DFT results

| Compound | Symmetry | System | Theory | Remark | Result |
|---|---|---|---|---|---|
| 4H-SiC(0001) slab with every top-layer silicon atom terminated by one OH group | - | reaction O-H* + SiMe3(NMe2) → O-SiMe3* + HNMe2 (SiMe3(NMe2) = (dimethylamino)trimethylsilane), 0.98 nm² periodic slab, gas held at 10 Pa | transition-state theory on optB88-vdW//r2SCAN+rVV10 | not checked against measurements; on the hexagonally stacked one of this polytype's two terraces | log10(k_des/s⁻¹) of the gaseous product at 250 °C 12.5 |
| In(OAc) + rearranged OAc⁺ + 2e⁻ channel in the electron ionization of gas-phase In(OAc)2 | - | - | B2GP-PLYP-D3(BJ)//ωB97X-D3(BJ) | not checked against measurements | thermochemical threshold E_th(0 K) 9.65 eV |
| mono-H-terminated Si(100)-(2×1) (one H bonded to each dimer atom) | - | etch step (*Si)2(*SiH)SiH + F2(g) → (*Si)2SiHF + *SiHF (F2 breaking the Si-Si dimer bond; doped with As; As in place of a subsurface Si, two bonds from the site), 1.18 nm² slab cell | RPBE//r2SCAN+rVV10 | not checked against measurements | energy of the product relative to the separated reactants -6.81 eV |
| Ge(100) slab with Br surface coverage of 7.8 atoms per square nanometre, built from the bare p(2×2) surface with buckled dimers | - | removal of one surface atom as GeBr4(g), 1.28 nm² slab cell | RPBE//r2SCAN+rVV10 | not checked against measurements; a rebuilt layer, which a real surface needn't reach; an upper bound | removal energy at the easiest site found, with any ligands taken from the surface 0.64 eV |
| a-InGaZnO4 at a low density of 5.24 g/cm³ | - | O atom (bonded to 1 In and 2 Ga; to 1 In, 2 Ga and 1 Zn without the defect; 2.40 Å from the defect) at an O vacancy holding two H (charge +2; as one H on metal and a hydroxyl; the missing O was bonded to 2 In and 2 Zn; nearest metals In at 2.0 Å, In at 2.2 Å, Zn at 2.2 Å, Zn at 2.3 Å and Ga at 3.4 Å) | DFT-r2SCAN | not checked against measurements; a learned potential made the glass; without the cell's charged background, about 0.2 eV higher per unit of positive charge; with the core hole its sign may differ | ΔE_B(O 1s, initial state) with respect to the pristine-film O average 0.35 eV; initial-state chemical shift of the O 1s XPS binding energy from the same atom's defect-free value 0.05 eV |
| a-In–Ga–Zn–O with cation ratio In:Ga:Zn = 10:1:1 | - | In atom (bonded to 4 O; to 5 O without the defect; 3.04 Å from the defect) at an O vacancy (charge 0; the missing O was bonded to 4 In; nearest metals In at 2.0 Å, In at 2.0 Å, In at 2.5 Å, In at 3.0 Å and Zn at 3.4 Å) | HSE06 on r2SCAN geometries | such values missed their lab check, which had only other elements; a learned potential made the glass; it may ionize in a larger cell | C_Q (e²qQ/h) of ¹¹⁵In -344 MHz |
| a-In–Ga–Zn–O with cation ratio In:Ga:Zn = 2:2:1 | - | O atom (bonded to 1 In, 1 Ga and 1 Zn at 1.83 to 2.13 Å) (the lower in coupling of 2 such), pristine, quenched model 1 | DFT-r2SCAN | such values missed their lab check; a learned potential made the glass | ¹⁷O quadrupole coupling C_Q (eQV_zz/h) 5.32 MHz; electric field gradient asymmetry parameter 0.63 |
| the gas-phase dissociative electron attachment e⁻ + GaCl2(NMe2) → GaCl2⁻ + NMe2 | - | - | r2SCAN-D4//ωB97X-D3(BJ) | not checked against measurements | thermochemical threshold E_th(0 K) -0.05 eV |
| HfO2 (polar orthorhombic, Pca2_1) co-doped with La on 6.25% and Y on 6.25% of cation sites, with charge-compensating vacancies on 3.12% of the O sublattice | - | cell and ions relaxed to zero stress, single Hf28La2Y2O62 SQS cell | DFT-PBEsol | not checked against measurements | cell parameter a 5.234 Å; b 5.084 Å; cell length c 5.125 Å |
| clean (110) surface of molybdenum | - | reaction MoOCl4 → MoOCl3* + Cl* at a full inhibitor layer of (dimethylamino)trimethylsilane (bound by SiMe3(NMe2) → SiC5H14N* + ½ H2; 2.0 per nm²), less one molecule per cell,, 1.54 nm² periodic slab, gas held at 10 Pa | transition-state theory on rev-vdW-DF2//r2SCAN+rVV10 | not checked against measurements; an upper limit; with estimated vibrations | log10 of the net turnover frequency in s⁻¹ at 250 °C, neglecting competing reactions 4.2; log10 of the net turnover frequency in s⁻¹ at 400 °C, neglecting competing reactions 4.1; log10 of the net turnover frequency in s⁻¹ at 550 °C, neglecting competing reactions 4.1 |
| α-aluminum oxide | R-3c, #167 | C at the O position, q = +4, C relaxed off-site to a vacancy–interstitial-like geometry, no electron–phonon scattering, isotropic average | HSE06 (partly with r2SCAN force constants) + T-matrix and Boltzmann transport | the same calculation in r2SCAN missed its lab check on dopants that give free carriers; the defect's scattering is probably a little low | concentration of defects at which the phonon thermal conductivity at room temperature falls by 10% 1.6e+19 per cm³; concentration of defects at which the phonon thermal conductivity at room temperature falls by 50% 2.5e+20 per cm³ |
| Al(CH3CH(CH2)CH3)F fragment adsorbed on the aluminum-terminated (100) surface of RuAl | - | - | rev-vdW-DF2 | this method missed its lab check | E_form using solid Al and CH4, HF and H2 gases as references 0.17 eV |
| fivefold-coordinated site on ScF3(100) | - | ligand transfer F* + Si(CH3)4 → CH3* + SiF(CH3)3, which hands CH3 to a top Sc atom (originally bonded to 5 F), 1.62 nm² slab cell | RPBE//r2SCAN+rVV10 | not checked against measurements; the product has a lower form | reaction energy ΔE = E(separated products) − E(separated reactants) 1.67 eV; product desorption energy 0.43 eV |
| clean (110)-oriented NiAl surface | - | F atom (bonded to Si, and to Al of the surface) of intact adsorbed SiMe3F, surface coverage 1.08 nm⁻² | r2SCAN ΔSCF on r2SCAN+rVV10 geometries | not checked against measurements | initial-state part of the F 1s shift (relative to F bonded to Si in gaseous SiMe3F, after adding the adsorbate-free surface's work function) 2.45 eV |
| VCl3 (vanadium(III) chloride) | R-3, #148 | - | rev-vdW-DF2 | has imaginary modes; open d shells are described poorly without a U | ω_max (no LO–TO splitting) 331 cm-1; zero-point vibrational energy (ZPVE) 0.035 eV per atom; molar vibrational entropy at 298 K (per mole of formula units) 127.5 J/(mol K) |
| gaseous BEt2Cl | - | name: chlorodiethylborane | r2SCAN-D4//ωB97X-D3(BJ) | not checked against measurements; the ion is at best metastable | EA_ad -0.16 eV; anion vertical electron detachment energy (VEDE) 0.70 eV |
| wurtzite zinc(II) oxide | P6_3mc, #186 | F at the O position next to a Zn vacancy, charge +1, spin 1, about Cs symmetry, nucleus: O with 4 Zn at 1.95 to 1.98 Å, 3.03 Å from the atom with the most spin, mean of 2 alike | DFT-HSE06 | - | p-orbital spin population in the atom's PAW sphere 0.028 electrons |
| β-Ga2O3 (C2/m) containing Ta_Ga defects at 9.5×10²⁰ cm⁻³ (2.5% of all Ga sites) | - | periodic supercell, dopant charge state q = 0, site next to 6 O, undoped r2SCAN cell parameters, SOC not included | DFT-r2SCAN | not checked against measurements | Fermi energy measured from the bottom of the conduction band 1.050 eV |
| freestanding (011)-oriented nonpolar Pbcn HfO2 thin film with a thickness of 3 cation layers | - | clean slab, indexed to a 4.9 × 5.7 × 5.2 Å bulk cell | r2SCAN+rVV10 | not checked against measurements | energy of the parent bulk crystal relative to the bulk monoclinic (P21/c) phase 120.4 meV per cation |
| gas-phase reaction GeCl3(NC4H8) → GeCl3 + NC4H8 | - | NC4H8: pyrrolidino | a collision-limit estimate on r2SCAN-D4//PBE0-D3(BJ) | not checked against measurements | log10 of an upper bound on the high-pressure rate constant in s⁻¹ at 200 °C -9.2; log10 of an upper bound on the high-pressure rate constant in s⁻¹ at 300 °C -4.0; log10 of an upper bound on the high-pressure rate constant in s⁻¹ at 400 °C -0.5 |
| a bilayer of WSSe (S-W-Se from the bottom) on MoSe2 midway between AbA BaB and AbA CbC stacking | - | sites lettered from the bottom, anions in capitals, strained to a common lattice | HSE06-D3(BJ) on r2SCAN+rVV10 geometries | not checked against measurements | Δφ (electrostatic potential in vacuum, above minus below) 712.7 mV |
| an O dangling bond (backed by two Hf) with added H near the interface of amorphous HfO2 on monolayer WSe2 | - | 1.4 Å into the amorphous HfO2 from interface 2 | HSE06+D3(BJ) | one site in one model; a lower structure may be missing; not checked against measurements | binding energy (positive if bound) relative to interstitial H 5.3 Å into the amorphous HfO2 (Fermi level at the VBM of monolayer WSe2) 0.76 eV; binding energy (positive if bound) relative to interstitial H 5.3 Å into the amorphous HfO2 (Fermi level at mid-gap of monolayer WSe2) 0.76 eV; binding energy (positive if bound) relative to interstitial H 5.3 Å into the amorphous HfO2 (Fermi level at the CBM of monolayer WSe2) 0.33 eV |
| additional O atom in a-Ta4N5 | - | arithmetic mean over the sampled cells, lowest-energy position | DFT-r2SCAN | a most stable site has a host atom moved to another place, and a lower one may have been missed; a learned potential made the glass | distance from O to the nearest host atom 2.01 Å; coordination number of O 3 |
| AlAuCa | Pnma, #62 | crystal structure from r2SCAN, cell edges b, a, c in order of increasing length | r2SCAN+SOC + Boltzmann transport with a constant mean free path | the same calculation in r2SCAN missed its lab check | weak-field ordinary Hall coefficient at 295 K with the magnetic field along the a axis 0.537 ×10⁻¹⁰ m³/C; ordinary low-field Hall coefficient R_H for B ∥ b at 295 K (negative for electrons) -3.30 ×10⁻¹⁰ m³/C; ordinary Hall resistivity per unit field ρ_H/B at 295 K for weak B along c (negative for electron-like conduction) 1.15 ×10⁻¹⁰ m³/C; ordinary Hall effect (OHE) coefficient averaged over orientations at 295 K (weak field, negative for electrons) -0.540 ×10⁻¹⁰ m³/C |
| pristine rhodium (111) substrate | - | C atom (bonded to H, 2 C and Mg; one of 5 alike) of intact adsorbed MgCp2, surface coverage 1.01 nm⁻² | r2SCAN ΔSCF on r2SCAN+rVV10 geometries | not checked against measurements; partly dissociated, with a bond stretched by over 18%; at best metastable, as a reacted form is lower; a charge-transfer final state, so the main line may lie higher | core-level C 1s binding-energy shift (relative to C bonded to H, 2 C and Mg in gaseous MgCp2, after adding the adsorbate-free surface's work function) -0.47 eV; final-state (screening) part of the C 1s shift (relative to C bonded to H, 2 C and Mg in gaseous MgCp2, after adding the adsorbate-free surface's work function) -2.16 eV |
| H-precovered InN(0001) | - | reaction GaCH3(g) + H* → GaH(CH3)* (insertion in a surface bond) at a surface In atom, fractional H surface coverage 0.75, slab supercell with 1.30 nm² surface area per side | RPBE//r2SCAN+rVV10 | not checked against measurements | energy of adsorption before reaction, with negative values for bound states -1.66 eV; E(product) − E(separated reactants) -0.98 eV |
| interstitial O at the Σ3 (111)[1-10] symmetric tilt grain boundary in fluorite NiSi2 | - | area per solute atom of 0.88 nm² | RPBE | not checked against measurements | Rice-Wang ΔW_sep per solute, most favorable free-surface site on either side of the fracture (< 0 embrittling) 0.14 eV |
| •N=Si2 center near the interface of Si2N2O on Si(001) | - | 0.9 Å into the amorphous Si2N2O from interface 1, total charge +1, reaction: among the atoms of N-H + H on an anion, a step that breaks Si-H, Si-Si, Si-H and N-H and forms Si-Si, Si-N and H-H | HISS + transition-state theory with a kT/h prefactor | one path at one site in one model; a more direct path may be much lower; an end point may not be fully relaxed; more than one step, with one saddle converged; not checked against measurements | zero-point-corrected log10 of the reverse reaction rate in s⁻¹ at 125 °C 0.5; zero-point-corrected log10 of the reverse reaction rate in s⁻¹ at 400 °C 5.8 |
| SiCl2 adsorbed on Si-terminated ZrSi2(021) (axes c < a < b) | - | - | rev-vdW-DF2 | - | ΔE_ZPE,ads 0.04 eV; total net Bader charge summed over the adsorbate atoms -0.26 e; ΔΦ_ads at an area of 0.92 nm² per adsorbate 0.22 eV; highest harmonic wavenumber of the adsorbate 491 cm-1 |
| gas-phase dissociative electron attachment e⁻ + NMe2Pr → (CH3)2NCHCH2CH3 + H⁻ | - | parent molecule: N,N-dimethylpropylamine | r2SCAN-D4//ωB97X-D3(BJ) | not checked against measurements | thermochemical threshold E_th(0 K) 2.99 eV |
| B–O bond scission by F⁻(aq) in the BF2–OSi(OH)3 cluster model of borosilicate glass | - | 3 additional explicit water molecules, 1 M etchant, associative mechanism | LC-ωPBE-D3(BJ)/SMD//B3LYP-D4 | this method missed its lab check; a lower path may exist | Gibbs energy of activation at 25 °C taken as the largest increase from the reactants or any preceding minimum on or off the reaction path 135.2 kJ mol⁻¹; decadic logarithm of the Eyring–Polanyi rate per bond in s⁻¹ at 25 °C with etchant at 1 mol dm⁻³ -10.9 |
| gas-phase ion-pair formation e⁻ + TaCl4(dmae) → TaCl4⁻ + dmae⁺ (rearranged) + e⁻ | - | dmae: 2-dimethylaminoethoxo | PBE0-D3(BJ)//ωB97X-D3(BJ) | not checked against measurements; a ground state's spin is unsure | thermochemical threshold E_th(0 K) 7.96 eV |